Simulation summary

Task: estimate the vdW-DF3-opt1 result for the (112̄0) face of BaPd₂Ge (P6₃/mmc) (4.4 Å film) (remark: doubtful).
Answer: DOS within ~0.2 eV of EF 0.361 states/eV per atom

Q: What does DFT (PBEsol) give for the (11-20) surface of Ni7Cu2 (P-31m) (4.3 Å film)?
A: The DOS within ~0.2 eV of EF is 1.697 states/eV per atom, the degree of spin polarisation around EF is -77.86 % and the maximum local spin moment is 0.720 Bohr magnetons.

Task: estimate the r²SCAN+SOC result for the (110) face of Ag₄TeSe₅ (I4/m) (6.2 Å film).
Answer: DOS within ~0.2 eV of EF 0.601 states/eV per atom

Task: estimate the DFT (PBEsol) result for MnAl (P4/mmm).
Answer: DOS within ~0.2 eV of EF 0.540 states/eV per atom, average electron speed at the Fermi level 4.674 10⁵ m/s, degree of spin polarisation around EF -39.12 % and maximum local spin moment 2.295 Bohr magnetons
Experimentally, MnAl (τ, P4/mmm) has an ordered moment of 1.94 μB (for Mn).

Q: What does MS-PBEl give for BaAg₃In (I4mm)?
A: The DOS within ~0.2 eV of EF is 0.447 states/eV per atom.

Q: What does r2SCAN meta-GGA give for the (010) face of Sc₃In₂Se₆ (C2/m) (17.3 Å film)?
A: The DOS within ~0.2 eV of EF is 0.291 states/eV per atom.

Q: What does r²SCAN+rVV10 give for the (101̄0) face of CuSe₂ (P6₃/mmc) (9.8 Å film)?
A: The DOS within ~0.2 eV of EF is 0.538 states/eV per atom.

Task: estimate the optPBE-vdW result for the (112̄0) face of IrSb (P6₃/mmc) (6.0 Å film).
Answer: DOS within ~0.2 eV of EF 0.831 states/eV per atom

Q: What does HSEsol give for the (10-10) surface of Ca3Pt2In3 (P-62m) (6.4 Å film) (remark: doubtful)?
A: The DOS within ~0.2 eV of EF is 0.611 states/eV per atom.

Q: What does HSE06 hybrid DFT give for a (101̄1) thin film of SrZn₂ (about 14 Å thick, with Ba for the outermost Sr)?
A: The DOS within ~0.2 eV of EF is 0.810 states/eV per atom.

Task: estimate the DFT (PBEsol) result for the (100) face of AgPS (Pnma) (11.8 Å film).
Answer: DOS within ~0.2 eV of EF 0.070 states/eV per atom

Task: estimate the MS-B86bl result for CuSbS2 (C2/c).
Answer: DOS within ~0.2 eV of EF 0.197 states/eV per atom

Task: estimate the optB88-vdW result for NiTe (R3m).
Answer: DOS within ~0.2 eV of EF 0.590 states/eV per atom

Q: What does r²SCAN+rVV10 give for TiW₂AgAl₅ (Fmm2)?
A: The DOS within ~0.2 eV of EF is 0.694 states/eV per atom.

Task: estimate the rVV10 result for a sheet of MnSnSe4 (C2/m) (2 layers).
Answer: DOS within ~0.2 eV of EF 0.330 states/eV per atom, degree of spin polarisation around EF 12.75 % and maximum local spin moment 2.951 Bohr magnetons

Q: What does r²SCAN+rVV10 give for the (100) face of SrNiGe₃ (I4mm) (6.5 Å film) (remark: doubtful)?
A: The DOS within ~0.2 eV of EF is 0.447 states/eV per atom.

Q: What does HSE06 hybrid DFT give for the (110) face of LaNi₂GeSb (P4/nmm) (6.4 Å film)?
A: The DOS within ~0.2 eV of EF is 0.622 states/eV per atom.

Task: estimate the HSEsol result for the (101̄0) face of Mg₃Pt₂PdGa₃ (P6̄2m) (6.0 Å film) (remark: doubtful).
Answer: DOS within ~0.2 eV of EF 0.483 states/eV per atom

Q: What does r²SCAN+SOC give for SnPtGe (F4̄3m)?
A: The DOS within ~0.2 eV of EF is 0.337 states/eV per atom and the average electron speed at the Fermi level is 7.827 10⁵ m/s.

Task: estimate the HSE06 hybrid DFT result for the (001) face of Ti₂NbSi₆ (C222) (13.1 Å film).
Answer: DOS within ~0.2 eV of EF 0.425 states/eV per atom

Q: What does r²SCAN+SOC give for SmScSi (I4/mmm)?
A: The DOS within ~0.2 eV of EF is 1.781 states/eV per atom, the maximum local spin moment is 5.366 Bohr magnetons and the highest atom-resolved orbital moment mL in absolute value is 0.621 Bohr magnetons.

Q: What does v2-sregTM give for Ca₂YAu₃ (Cmmm)?
A: The DOS within ~0.2 eV of EF is 0.615 states/eV per atom.

Task: estimate the optPBE-vdW result for the (112̄0) face of Sc₄Pd₂NiZn (R3̄m) (4.6 Å film).
Answer: DOS within ~0.2 eV of EF 1.049 states/eV per atom

Task: estimate the SCAN+rVV10 result for a (101̄0) thin film of Fe₂Ge (about 11 Å thick, with Pt for the outermost Fe).
Answer: DOS within ~0.2 eV of EF 0.579 states/eV per atom, degree of spin polarisation around EF -45.94 % and maximum local spin moment 2.886 Bohr magnetons

Q: What does DFT (PBEsol) give for the (001) face of MgAg₈In₂ (C2/m) (12.6 Å film) (remark: doubtful)?
A: The DOS within ~0.2 eV of EF is 0.323 states/eV per atom.

Task: estimate the HSE03 result for the (010) surface of MgNiIn (Pnma) (6.4 Å film) (remark: doubtful).
Answer: DOS within ~0.2 eV of EF 0.561 states/eV per atom

Q: What does HSEsol give for the (110) face of MnFe₃CoNi (P4mm) (5.2 Å film)?
A: The DOS within ~0.2 eV of EF is 0.240 states/eV per atom, the degree of spin polarisation around EF is -12.62 % and the maximum local spin moment is 4.004 Bohr magnetons.

Q: What does BLYP give for the (100) face of MgIrGe (P4/nmm) (8.2 Å film)?
A: The DOS within ~0.2 eV of EF is 0.431 states/eV per atom.

Q: What does DFT (PBEsol) give for the (100) face of CoPd₅ (Cmmm) (7.6 Å film)?
A: The DOS within ~0.2 eV of EF is 1.556 states/eV per atom and the maximum local spin moment is 2.232 Bohr magnetons.

Q: What does DFT (PBEsol) give for the (100) face of NbW₈ (I4/mmm) (14.3 Å film)?
A: The DOS within ~0.2 eV of EF is 0.750 states/eV per atom.

Q: What does DFT (PBEsol) give for Hf₂RhZn (P4/mmm)?
A: The DOS within ~0.2 eV of EF is 0.577 states/eV per atom, the average electron speed at the Fermi level is 4.339 10⁵ m/s, the Hill-averaged shear modulus GH is 48.06 GPa, the E_VRH is 130.6 GPa, the c11 is 204.8 GPa and the c12 is 145.7 GPa.

Q: What does HSE06 hybrid DFT give for LaScC (Pmmn)?
A: The DOS within ~0.2 eV of EF is 0.530 states/eV per atom.